Mn5Si3 [P6_3/mcm, no. 193], (10-12) face by DFT (r2SCAN) -> surface energy 1.73 J/m2
BeGeAs2 [P41212], (101) surface by DFT (r2SCAN) (remark: may be polar) -> surface energy 0.78 J/m2
Ag8O27Ru8 [R3m, no. 160], (11-20) face by DFT (r2SCAN) -> surface energy 0.89 J/m2
Al6NiO12Ti [P-1, no. 2], (100) face by DFT (r2SCAN) -> surface energy 1.72 J/m2
perovskite cadmium metastannate, (010) face by DFT (r2SCAN) -> surface energy 1.36 J/m2
ordered Ba0.25Sr0.75O [Pm-3m, no. 221], (210) face by r2SCAN+rVV10 -> surface energy 0.94 J/m2
NiP8W [P-31c, no. 163], (11-20) face, no spin by DFT (r2SCAN) -> surface energy 1.14 J/m2
ordered Ta0.5Nb0.5Re [Fm-3m, no. 225], (110) face by DFT (r2SCAN) -> surface energy 3.31 J/m2
SSiTe [P2_1/c, no. 14], (100) face by r2SCAN+rVV10 -> surface energy 0.11 J/m2
Mg5TeSe3S [P21], (30-4) surface by DFT (r2SCAN) -> surface energy 0.48 J/m2
AlLa2O6Rh [P2_1/c, no. 14], (211) face by DFT (r2SCAN) -> surface energy 1.49 J/m2
AlBe4Co [F-43m, no. 216], (111) face, no spin by DFT (r2SCAN) (remark: may be polar) -> surface energy 2.47 J/m2
Ag3P6Sn5 [I-43m, no. 217], (100) face by DFT (r2SCAN) (remark: may be polar) -> surface energy 0.72 J/m2
TlAgCdTe2 [Pnma], (010) surface by r2SCAN+rVV10 -> surface energy 0.40 J/m2
GePtTh [F-43m, no. 216], (111) face by DFT (r2SCAN) -> surface energy 1.54 J/m2
KNO3 (potassium nitrate) [R-3c, no. 167], (11-26) face by r2SCAN+rVV10 (remark: perhaps lowered by a distortion) -> surface energy 0.21 J/m2
ordered Ba0.5Ca0.5O2 [P2_1/c, no. 14], (100) face by DFT (r2SCAN) -> surface energy 0.47 J/m2
GeS2 [P3221], (10-12) surface by r2SCAN+rVV10 (remark: perhaps lowered by a distortion) -> surface energy 0.35 J/m2
ORuZr6 [P-1, no. 2], (101) face by DFT (r2SCAN) -> surface energy 1.95 J/m2
Cl4SSc4Se3 [Cmm2, no. 35], (100) face by r2SCAN+D4 -> surface energy 0.74 J/m2
CoMnScSbO6 [R3], (11-23) surface by DFT (r2SCAN) (remark: may be polar) -> surface energy 1.02 J/m2
CoNaNi2O6 [I4_1/amd, no. 141], (112) face, no spin by r2SCAN+U+rVV10 -> surface energy 1.66 J/m2
GeTe [P213], (100) surface by DFT (r2SCAN) -> surface energy 0.15 J/m2
CaHfN2 [I41/amd], (100) surface by DFT (r2SCAN) -> surface energy 0.86 J/m2